PET-OMAD-S (machine-learned potential) gives Al2Ga2S2Se3Te in P1 a ΔEf of -0.67 eV per atom.